Simulation summary

formula & space group & case & method & remark & result \\
\hline
Ti2MoReS8 & No. 25 & - & PET-MAD-S 1.6 (machine-learned potential) & doubtful: it includes the strain energy of another functional's geometry & heat of formation -1.06 eV atom⁻¹ \\
Mg6S2Se3Te & P3m1 & Cl substituting for Se (site 1 of 3), 1 in 12 & DFT (r2SCAN) & doubtful: the moment doesn't fit the electron count, so bands are partly filled on this k-mesh & calculated largest energy gap near the Fermi level 1.784 eV; calculated energy separation between the highest filled and lowest empty states 0.000 eV \\
LaCu2Ge2 & No. 139 & neutral Ge-site vacancy, 25-atom cell, μ_i = μ_i(pure element) & DFT-PBE & - & E_f 2.05 eV \\
ScAl3O6 & Cm & neutral O vacancy (next to 1 Al and 2 Sc), 30-atom cell, from the pure elements & MACE-MPA-0 (machine-learned potential) & - & E_f 7.22 eV \\
BN & No. 187 & 2D slab, 4-layer stack & hybrid DFT (HSE06) & doubtful & ionization potential (IP) 6.68 eV \\
MgCdSSe & No. 156 & substitutional Al impurity at the Mg site, 1 in every 9 substituted & DFT-PBEsol & doubtful & energy of substitution 1.70 eV \\
Si2CGe & No. 8 & (010) surface plane, 8.6 Å slab & DFT-PBEsol & - & workfunction 4.66 eV \\
AlH3 & Pnnm & neutral Cu interstitial, 48-atom cell & DFT-PBE & - & largest atomic shift in the host crystal 1.003 Å \\
B2 NiMn & Pm-3m & (110) surface, 6.2 Å film & DFT-PBE & - & surface energy 1.77 J/m2 \\
Zn2SnGeN4 & No. 7 & neutral N-site vacancy (site 1 of 4), 32-atom cell, μ_i = μ_i(pure element) & DFT (r2SCAN) & doubtful: it includes the strain energy of another functional's geometry & E_f 2.40 eV \\
ZrTe2 & No. 164 & neutral Te-site vacancy, (0001)-oriented, in-plane biaxial strain of -0.75%, supercell size 27 atoms & PBE+D3(BJ) & - & electronic DOS in a window of about ±0.4 eV centered on the Fermi energy 0.445 states/eV per atom \\
Sc3Al2N5 & No. 71 & (010) surface plane, 8.9 Å slab & DFT (r2SCAN) & - & ionization potential (IP) 4.02 eV \\